Calculated properties

Q: What does r²SCAN+rVV10 give for H2O adsorbed on a full inhibitor layer of pyrrole (bound by pyrrole + OH* → C4H4N* + H2O; 3.3 per nm²) on amorphous HfO2 surface with an OH density of 6.7 nm⁻² (simulation cell cross-section 1.19 nm²) (remark: this method missed its lab check on layers' densities and losses; one patch of a glass that a learned potential made)?
A: The adsorption energy for molecular (undissociated) adsorption, negative if favorable is -1.11 eV.

Task: estimate the r²SCAN+rVV10 result for InMe3 adsorbed on a free monolayer of WS2 (associative (non-dissociative) adsorption at 0.72 nm⁻²).
Answer: Bader charge on the adsorbate (net, positive for electron loss) -0.02 e and adsorption-induced vacuum level shift 0.14 eV